Calculated properties

PBE0-D3(BJ)//ωB97X-D3(BJ) gives the dissociative attachment process e + RuOBr₄ → Br⁻ + RuOBr₃ in the gas phase (remark: not checked against measurements) a thermodynamic energy threshold E_thr at 0 K of -2.14 eV.
r²SCAN gives scandium-doped tetragonal ZrO₂ (P42/nmc), 6.25% of cation sites, with O vacancies on 1.56% (compensating) plus 3.12% (uncompensated) of O sites (zero pressure, one Zr₃₀Sc₂O₆₁ SQS) (remark: not checked against measurements) a smallest of the three pseudocubic lattice parameters of 5.085 angstrom, a pseudocubic lattice parameter bpc, with apc ≤ bpc ≤ cpc of 5.086 angstrom and a largest pseudocubic lattice parameter of 5.192 angstrom.